{"compound": "Y4ScSb5", "space_group": "I4/m", "system": "(100) surface, 4.8 Å film", "method": "r2SCAN meta-GGA", "calculated band-gap energy [eV]": 0.47}